First-principles data

formula & space group & method & off-diagonal share of the lattice thermal conductivity at room temperature from r2SCAN Boltzmann transport [%] & anisotropy factor κ_lat(max)/κ_lat(min) at room temperature from the BTE with the r2SCAN meta-GGA & r2SCAN Boltzmann-equation mean phonon linewidth relative to frequency at room temperature [%] \\
\hline
monocalcium aluminate & P21/c & Boltzmann equation in r²SCAN & 30.57 & 1.15 & 2.15 \\